Np<sub>4</sub>Zr<sub>5</sub>C<sub>5</sub>N<sub>4</sub> (I4/mmm, tetragonal); r2SCAN; largest atomic moment 2.55 μB; magnetisation 0.00 T; size of the spin polarisation at Fermi level 0.00 %; lead of parallel spins over the best other order -9 meV per magnetic atom
Ca<sub>2</sub>NiTeO<sub>6</sub> (P2<sub>1</sub>/c, monoclinic); r2SCAN; calculated band gap 2.43 eV